Compound  Symmetry  Functional  K0 [GPa]
Ta2VB6  R-3m  DFT (PBE)  294
TiTa2Co9  P3m1  SevenNet-0 (machine-learned potential)  196
Si5C3Ge2  Imm2  PET-OMat-S (machine-learned potential)  130
Zn3InAl6  P1  MACE-MPA-0 (machine-learned potential)  61
Th2Cu  I4/mcm  PET-OMat-S (machine-learned potential)  65
BiSbTe2Se  R3m  PBE+D3(BJ)  40
Ba2HfZrO6  P4/mmm  PBE+D3(BJ)  158
ordered Cd0.2Hg0.8Te  I-4m2  Stillinger-Weber (force field)  42
Zn2CdHgSe4  P-42m  DFT (PBEsol)  66
ordered Sn0.25Ge0.75  P-4m2  DFT (PBE)  51
ZnCd2Hg3S3Te3  Cm  PET-OMat-S (machine-learned potential)  41
ordered Mg0.5Zn0.5Se  P6_3mc  DFT (PBE)  50
LaScTaNbO8  C2  DFT-LDA  167
Al2NP  R-3m  MACE-MPA-0 (machine-learned potential)  115
Ba2ZrTiO6  Fm-3m  DFT (PBE)  156
WMo6  C2/m  PET-OMAD-S (machine-learned potential)  264
MoSeTe  Cm  PET-OMat-S+D3(BJ) (machine-learned potential)  54
Al2InNP2  Pm  MACE-MPA-0 (machine-learned potential)  92
ordered BaSe0.25S0.75  Pm-3m  DFT (PBE)  40
CoCu2  I4/mmm  PET-OMat-S (machine-learned potential)  160
ordered CdTe0.75Se0.25  P-43m  optB88-vdW  39
Ta2Ga3  P4/m  PET-MAD-S 1.6 (machine-learned potential)  136
Mg2ZnSiO5  Cmme  SevenNet-l3i5 (machine-learned potential)  143
HfZr3NbC3N2  Imm2  PET-MAD-S 1.6 (machine-learned potential)  234